* surface reaction CH3C_ads → CH3_ads + C_ads over Ru(10-15): rev-vdW-DF2 TS bond distance of the cleaving C–C bond 2.02 Å, modulus of the imaginary harmonic frequency of the transition structure on a rigid slab 386 cm^-1, net Bader charge of the adsorbate at the transition state -0.66 e, E_ZPE(TS) − E_ZPE(IS) -0.06 eV
* scission of surface-bound CH2CCCHCHCHCO into surface-bound CH2CCCHCHCH and CO on Rh(211): rev-vdW-DF2 TS bond distance of the cleaving C–C bond 1.72 Å, modulus of the imaginary harmonic frequency of the transition structure on a rigid slab 286 cm^-1, net Bader charge of the adsorbate at the transition state -0.76 e, E_ZPE(TS) − E_ZPE(IS) -0.06 eV
* the reaction C2H4* → 2 CH2* on Si-terminated PtSi(011) (axes b < a < c): rev-vdW-DF2 TS bond distance of the cleaving C–C bond 2.93 Å, modulus of the imaginary harmonic frequency of the transition structure on a rigid slab 282 cm^-1, net Bader charge of the adsorbate at the transition state -1.50 e, E_ZPE(TS) − E_ZPE(IS) -0.18 eV
* surface reaction C2H5(ads) → CH3(ads) + CH2(ads) on Mo/N-terminated β-Mo2N(001): rev-vdW-DF2 TS bond distance of the cleaving C–C bond 2.06 Å, modulus of the imaginary harmonic frequency of the transition structure on a rigid slab 589 cm^-1, net Bader charge of the adsorbate at the transition state -0.67 e, E_ZPE(TS) − E_ZPE(IS) -0.13 eV
* dissociation of adsorbed CH3CH into adsorbed CH3 and CH on the Si-terminated (112) surface of tetragonal MoSi2: rev-vdW-DF2 TS bond distance of the cleaving C–C bond 2.06 Å, modulus of the imaginary harmonic frequency of the transition structure on a rigid slab 544 cm^-1, net Bader charge of the adsorbate at the transition state -1.44 e, E_ZPE(TS) − E_ZPE(IS) -0.09 eV
* C2 dissociation (C2* → 2 C*) on the Al termination of Al3Ta(110): rev-vdW-DF2 (remark: a much lower path may exist) TS bond distance of the cleaving C–C bond 2.21 Å, modulus of the imaginary harmonic frequency of the transition structure on a rigid slab 495 cm^-1, net Bader charge of the adsorbate at the transition state -4.20 e, E_ZPE(TS) − E_ZPE(IS) -0.06 eV
* the reaction C2H6* → 2 CH3* on Mo(321): rev-vdW-DF2 TS bond distance of the cleaving C–C bond 2.05 Å, modulus of the imaginary harmonic frequency of the transition structure on a rigid slab 529 cm^-1, net Bader charge of the adsorbate at the transition state -0.42 e, E_ZPE(TS) − E_ZPE(IS) -0.21 eV
* elementary step CCHCHC* → 2CHC* on the Ni(111) surface: rev-vdW-DF2 TS bond distance of the cleaving C–C bond 1.98 Å, modulus of the imaginary harmonic frequency of the transition structure on a rigid slab 335 cm^-1, net Bader charge of the adsorbate at the transition state -1.16 e, E_ZPE(TS) − E_ZPE(IS) -0.11 eV
* dissociation of adsorbed CH2CH into adsorbed CH2 and CH on the Si-terminated C54 TiSi2(111) surface: rev-vdW-DF2 TS bond distance of the cleaving C–C bond 2.20 Å, modulus of the imaginary harmonic frequency of the transition structure on a rigid slab 219 cm^-1, net Bader charge of the adsorbate at the transition state -2.32 e, E_ZPE(TS) − E_ZPE(IS) -0.07 eV
* the reaction CH3CCHC* → CH3C* + CHC* on Ni/Si-terminated NiSi(111): rev-vdW-DF2 TS bond distance of the cleaving C–C bond 2.73 Å, modulus of the imaginary harmonic frequency of the transition structure on a rigid slab 106 cm^-1, net Bader charge of the adsorbate at the transition state -2.99 e, E_ZPE(TS) − E_ZPE(IS) -0.11 eV
* the reaction CCHCHCCHC* → CCHCHC* + CHC* on Co(0001): rev-vdW-DF2 (remark: the saddle has no imaginary mode on a rigid slab; the barrier may be too low, as DFT didn't follow the whole path) TS bond distance of the cleaving C–C bond 2.04 Å, net Bader charge of the adsorbate at the transition state -1.66 e, E_ZPE(TS) − E_ZPE(IS) -0.08 eV
* the reaction CCN* → CN* + C* on Co/Si-terminated CoSi(100): rev-vdW-DF2 TS bond distance of the cleaving C–C bond 1.94 Å, modulus of the imaginary harmonic frequency of the transition structure on a rigid slab 436 cm^-1, net Bader charge of the adsorbate at the transition state -2.03 e, E_ZPE(TS) − E_ZPE(IS) -0.08 eV